{"compound": "isolated slab with 8 metal-atom layers built from bulk ferroelectric Pca21 ZrO₂ in the (011) orientation", "system": "38 Å² surface cell with 1 × (3 O removed, 2 N substituted in) on each side, polar along [001]", "method": "HSE06 on r2SCAN+rVV10 geometries", "remark": "this method missed its lab check; it may have no barrier to the lower form; only metastable; the k-mesh can miss a band edge", "ionisation energy (from the bulk band edge, polarization's positive face) [eV]": 6.36, "ionisation energy (from the bulk band edge, polarization's negative face) [eV]": 7.41}
{"compound": "isolated slab with 4 metal-atom layers built from bulk ferroelectric Pca21 HfO₂ in the (001) orientation", "system": "polar axis along c, 2 H₂O adsorbed on each surface and 1 H⁺ transferred from the positive to the negative surface per 26 Å² cell", "method": "r2SCAN+rVV10", "remark": "the same calculation in HSE06 missed its lab check; sensitive to the arrangement of H; the k-mesh can miss a band edge", "ionisation energy (from the bulk band edge, polarization's positive face) [eV]": 6.09, "ionisation energy (from the bulk band edge, polarization's negative face) [eV]": 5.53}
{"compound": "a free-standing (001) film of 6 cation layers cut from antipolar orthorhombic (Pbca) Hf0.5Zr0.5O2", "system": "indexed on a 10.0 × 5.2 × 5.1 Å cell, Hf and Zr in alternate planes, at +3% biaxial strain, bare", "method": "one-shot HSE06 on r2SCAN+rVV10 orbitals and geometries", "remark": "this method missed its lab check; the k-mesh can miss a band edge", "ionisation energy (from the bulk band edge, mean of both faces) [eV]": 8.93}